- Sb₃S₃O₂ (I4/mmm, tetragonal), -4.5% isotropic strain within the (001) plane: r2SCAN+D3(BJ) mean in-plane stress, positive in tension -11.62 GPa
- LaSmRh₄Si₄ (Cmmm, orthorhombic), +0.5% isotropic strain within the (010) plane: CHGNet 0.3.0 (machine-learned potential) mean in-plane stress, positive in tension 0.597 GPa
- La2TaNbO8 (C2), -2.25% biaxial strain in the (100) plane: DFT-r2SCAN mean in-plane stress, positive in tension -4.433 GPa
- ordered W₀.₅Mo₀.₅Se₀.₂₅Te₁.₇₅ (Cm, monoclinic), +2% isotropic strain within the (100) plane: r2SCAN+rVV10 mean in-plane stress, positive in tension 3.068 GPa